DFT results

Within LAK on r²SCAN geometries, an H atom (neighbours Ga at 1.63 Å (which has 4 O), Ga at 1.74 Å (4 O); nearest O at 2.28 and 2.47 Å) at an O vacancy holding one H (charge +1; as H on metal; the missing O was bonded to 3 Ga; nearest metals Ga at 1.7 Å, Ga at 1.9 Å, Ga at 2.2 Å, In at 3.2 Å and Ga at 3.7 Å) in a-InGaO (In:Ga = 1:2) (remark: such values missed their lab check, which had only other elements; a learned potential made the glass; includes a lasting rearrangement of the glass) is found to have a quadrupole coupling C_Q of ²H of 0.066 MHz and a field-gradient asymmetry η of 0.68.